formula, space group, system, functional, remark, result
scheelite zirconium germanate, -, -, LDA, -, calculated energy gap 3.91 eV
CaCu4Si3, "P4/mmm, No. 123", "neutral Vac_Ca, simulation box of 32 atoms", r2SCAN+D3(BJ), -, density of electronic states g(E) within roughly 0.4 eV on either side of the Fermi level 0.377 states/eV per atom
(010)-oriented Ga2Ti2O7 surface, "P21/c, No. 14", d_slab = 14.7 Å, HSE06, -, IP 8.39 eV
MgTiFe4, F-43m, "Mn substituting for Mg, 1 in 4", r²SCAN, doubtful, unit cell dimension a 6.860 angstrom; ⟨d⟩ from the doped site to its 16 NNs 2.843 angstrom; volumetric strain based on volume per atom -1.226 %
(001)-oriented RbBeF3 surface, "P212121, No. 19", d_slab = 6.3 Å, r²SCAN, -, E_vac − E_CBM 0.37 eV
HfZrCS, P-6m2, "P substituting for S (next to 6 Hf), 1 in 8", r²SCAN, -, unit cell dimension a 3.407 angstrom; c-axis length 12.11 angstrom; ⟨d⟩ from the doped site to its 6 NNs 2.645 angstrom; volumetric strain based on volume per atom 0.176 %
Pb7SnS8, "P4/mmm, No. 123", "neutral S_Pb (site 4 of 4), relative to the pure elements, supercell of 32 atoms", AM05, doubtful: the cell's symmetry or starting geometry may have kept it from a lower structure, defect formation enthalpy ΔHf 3.91 eV
Y2Co4Si3P, "P4mm, No. 99", "neutral Vac_Si (site 3 of 3), simulation box of 40 atoms", GGA-PBEsol, -, density of electronic states g(E) within roughly 0.4 eV on either side of the Fermi level 0.684 states/eV per atom; total spin moment ms of the cell 2.441 μ_B; maximum local spin moment 0.308 μ_B
(11-20)-oriented AlBiS2 surface, "R-3m, No. 166", d_slab = 5.2 Å, HISS, -, calculated minimum direct band gap 0.169 eV
Sc2RuNi, "Fm-3m, No. 225", -, PET-OMat-S (machine-learned potential), without LO-TO splitting, highest-frequency Γ mode without LO–TO splitting 260 cm^-1
(110)-oriented WMo2Co2 surface, "I4mm, No. 107", d_slab = 4.4 Å, HSE06, doubtful, electron work function 4.84 eV
(110)-oriented V2MoPd surface, "P4/mmm, No. 123", d_slab = 6.5 Å, vdW-DF3-opt2, -, density of electronic states g(E) within roughly 0.2 eV on either side of the Fermi level 1.053 states/eV per atom